At the HSE06 on r²SCAN geometries level, interstitial Ga in amorphous SiO2 (E_F − E_VBM = E_g/2) (remark: not checked against measurements; a learned potential made the glass) shows a most stable charge state of 1 e. At the HISS level, self-trapped holes (peroxide, charge state +2) in amorphous In-Ga-O (In:Ga = 2:1) (no more than a few Å from an O site at the VB top that originally had one Ga–O bond of 1.88 Å and In–O bonds of 2.09 and 2.55 Å, Fermi level at E_c, defect-free film taken as zero) (remark: a learned potential made the glass; not checked against measurements, and a related check on crystals missed; one site in one model) shows an E_f (q = +2) of 3.19 eV.